Formula	Space group	System	Theory	Remark	Computed ε(lowest unoccupied) − ε(highest occupied) [eV]
W4Se5Te3	Pm	neutral W-on-Se antisite (site 2 of 5), 24-atom cell	rVV10	-	0.000
trigonal HgCd₂SeTe₂	P3m1, no. 156	substitutional manganese on the cadmium site (next to 1 Se and 3 Te), 1 out of 8	DFT-LDA	doubtful: the moment doesn't fit the electron count, so bands are partly filled on this k-mesh	0.000
hexagonal ordered W₀.₅Mo₀.₅STe	P6̄m2, no. 187	neutral tungsten antisite on the tellurium site, supercell size: 24 atoms	rVV10	-	0.000
monoclinic ordered Sn₀.₃₇₅Si₀.₆₂₅	Pm, no. 6	substitutional boron on the silicon site (site 10 of 10), dopant: B, 5%	r²SCAN	-	0.000
monoclinic ordered Sn₀.₁₂₅Si₀.₈₇₅C	Pm, no. 6	neutral carbon-site vacancy (site 6 of 8), supercell size: 32 atoms	HSE	-	0.062
orthorhombic ordered Ge₀.₈₇₅Si₀.₁₂₅	Cmm2, no. 35	neutral oxygen interstitial, supercell size: 32 atoms	GGA-PBE	-	0.098
monoclinic Al₃In₃As₅Sb	Cm, no. 8	neutral antimony antisite on the indium site (site 2 of 3), supercell size: 36 atoms	PBEsol+D3(BJ)	-	0.000
rhombohedral Pt₂KSe₃	R3̄m, no. 166	neutral selenium-site vacancy, supercell size: 24 atoms	GGA-PBE	-	0.028
trigonal GaAl₂NP₂	P3m1, no. 156	substitutional germanium on the gallium site, 1 out of 4	HSE	-	0.000
rhombohedral Si₇P	R3̄m, no. 166	near configuration	PW91	-	0.000
rhombohedral ordered RuGe₀.₂₅Si₀.₇₅	R3, no. 146	substitutional manganese on the ruthenium site (next to 1 Ge, 6 Ru and 6 Si), dopant: Mn, 12.5%	r²SCAN	doubtful: the moment doesn't fit the electron count, so bands are partly filled on this k-mesh	0.000
trigonal Te	P3₁21, no. 152	chlorine substitutional, 1 out of 27	GGA-PBE	-	0.000